First-principles data

r2SCAN meta-GGA predicts that the (001) face of Y3Cu4Si2 (yttrium copper silicide) (C2/m, monoclinic) (15.3 Å film) has a calculated band gap of 0.00 eV.
HSE12s predicts that Al5NP3As (Imm2) has a calculated band gap of 1.85 eV.
HSE03 predicts that a thin (001)-oriented layer of Zn-In-Ga compound ZnInGa (about 12 Å thick (on the ordered crystal's own axes), with Al for the outermost Ga) has a calculated band gap of 0.00 eV.
HSE06 hybrid DFT gives HfTiZrNi4Si4 (Imm2) a calculated band gap of 0.00 eV.